First-principles data

| Compound | Symmetry | System | Method | Remark | Result |
|---|---|---|---|---|---|
| Cs2AgScCl6 | P-3m1 | - | PBE+U | - | volume 31.9 Å³/atom |
| Re₃Fe₃Pt₂ | Amm2, #38 | [001] axis strained by -4.5%, remaining dimensions unchanged | DFT-PBE | - | average DOS within approximately ±0.2 eV of the Fermi level 0.734 states/eV per atom; spin polarization around the Fermi energy 41.17 %; maximum local spin moment 1.857 Bohr magnetons |
| SnZrS₂ | R-3m, #166 | pressure: 2 GPa | DFT-r2SCAN | - | calculated Eg 0.00 eV |
| SnIn₂Se₂Te₂ | - | free-standing 2D crystal | DFT-r2SCAN | doubtful | WF 5.17 eV |
| CrCo₃ | R-3m, #166 | - | DFT-r2SCAN | - | calculated Eg 0.00 eV |
| MgMn₆Sn₆ | P6/mmm, #191 | ε_biax = +1% in the (0001) plane | DFT-PBEsol | - | total magnetic moment per atom 1.02 μ_B/atom |
| Mg3TeO6 | R-3 | - | DFT-PBEsol | doubtful | harmonic average of the effective mass of holes over crystal directions 3.574 mₑ |
| rock-salt HgS | Fm-3m | - | DFT (LDA) | - | average DOS within approximately ±0.2 eV of the Fermi level 0.402 states/eV per atom; Fermi-surface average of vF 5.709 10⁵ m/s; ΔE relative to P3221 31.97 meV atom⁻¹ |